Computed values

PBEsol predicts that orthorhombic HfPd₆Al [Amm2] has a near-Fermi-level density of states (DOS, window half-width ≈ 0.4 eV) of 0.506 states/eV per atom and a configurational energy (P4/mmm ordering taken as zero) of 10.29 meV atom⁻¹.